ordered Sn0.4Si0.6 (space group No. 12)
functional: DFT (PBEsol)
volume: 25.1 Å³/atom

Bi3ScO6 (space group No. 156)
functional: DFT (PBEsol)
hole mass (harmonic mean over directions): 0.681 m_e

Cd2SnMgO4 (space group No. 99), at 2.5 GPa
functional: DFT (PBE)
lattice constant a: 3.966 Å
lattice constant c: 7.307 Å
density: 6.239 g/cm³
mean distance to the nearest neighbour: 2.137 Å
shortest distance from Cd to its first shell of neighbours: 2.280 Å
longest distance from Cd to its first shell of neighbours: 2.299 Å

ordered In1.5Ga0.5O3 (space group No. 146), -0.8% biaxial strain in the (10-10) plane
functional: CHGNet 0.3.0 (machine-learned potential)
energy relative to the unstrained cell: 0.856 meV/atom
mean in-plane stress, positive in tension: -1.421 GPa

Ni21Sn2P6 (space group No. 225)
functional: DFT (PBE)
largest spin moment on one atom: 0.000 μB

CaC6 (space group No. 221)
functional: MS2
volume: 8.9 Å³/atom

HfC (space group No. 225), on the lattice of NbC
functional: DFT-LDA
density of states within about 0.2 eV of the Fermi level: 0.134 states/eV per atom
shear modulus (Hill average): 251.0 GPa
Young's modulus (Hill average): 624.5 GPa
elastic constant C12: 166.2 GPa
elastic constant C44: 196.6 GPa
transverse speed of sound in a polycrystal: 4.133 km/s
experimental value: unstrained HfC (B1 NaCl, Fm-3m): C12 = 114 GPa (298 K), C44 = 180 GPa (298 K); unstrained HfC (rock salt, Fm-3m): shear modulus = 179 GPa; unstrained HfC (rocksalt, Fm-3m): Young's modulus = 420 GPa (298 K)

Li2NbBiO6 (space group No. 146), -0.5% biaxial strain in the (0001) plane
functional: DFT (PBEsol)
strain normal to the (0001) plane: 0.204 %

NbSiC2 (space group P63mc), -2.4% uniaxial strain along [11-20]
functional: PET-OMat-S (machine-learned potential)
energy relative to the unstrained cell: 6.122 meV/atom
uniaxial stress, positive in tension: -6.736 GPa

Ag2ZnSnS4 (space group I-42m), +3.6% shear strain between [110] and [001]
functional: DFT (PBE)
energy relative to the unstrained cell: 2.424 meV/atom
shear stress: 0.915 GPa

Co3Al4 (space group C2/m)
functional: DFT (PBE)
formation energy: -0.17 eV/atom

Pd3Fe (space group No. 221), on the lattice of Ni3Fe
functional: MACE-MPA-0 (machine-learned potential)
shear modulus (Hill average): 190.8 GPa
Young's modulus (Hill average): 518.2 GPa
elastic constant C11: 776.3 GPa
elastic constant C12: 525.2 GPa
elastic constant C44: 252.6 GPa
Poisson's ratio (Hill average): 0.358

Ti3PtSi4 (space group P21/m), +2.4% uniaxial strain along [100]
functional: DFT (PBE)
volume: 15.1 Å³/atom

Ba2TiSnO6 (space group No. 25)
functional: HSE06 hybrid DFT
calculated band gap: 3.68 eV

InGaAl2Se6 (space group No. 146)
functional: MACE-MPA-0 (machine-learned potential)
formation energy: -0.58 eV/atom

ordered In0.5Ga0.5Te, two-dimensional structure
functional: GLLB-SC
remark: doubtful: the result may have an error that comes from the set-up or the analysis
mean electron effective mass: 0.20 m_e

Ca2MnCr3O9 (space group No. 11)
functional: PBE+U
formation energy: -2.40 eV/atom

AuAlC2O6 (space group No. 148)
functional: BLYP
remark: doubtful
hole mass (harmonic mean over directions): 3.237 m_e

WReS2Te2 (space group P-6m2)
functional: rev-vdW-DF2
formation energy: -0.18 eV/atom

NbMoN2 (space group No. 156)
functional: DFT (PBEsol)
formation energy: -0.93 eV/atom

ferroelectric LiNbO3 (space group No. 161), +1% uniaxial strain along [1-100]
functional: GLLB-SC
remark: doubtful
hole mass (harmonic mean over directions): 2.594 m_e

WTi3Si4 (space group No. 25), -1.5% uniaxial strain along [001]
functional: r2SCAN meta-GGA
energy relative to the unstrained cell: 1.403 meV/atom
uniaxial stress, positive in tension: -1.861 GPa

ZrSnS4, two-dimensional structure
functional: HSE06 hybrid DFT
calculated smallest direct gap: 1.864 eV

TaFe2 (space group No. 227), on the lattice of ZrFe2
functional: revPBE
density of states within about 0.2 eV of the Fermi level: 1.362 states/eV per atom
spin polarisation near the Fermi level: -7.22 %
largest spin moment on one atom: 1.996 μB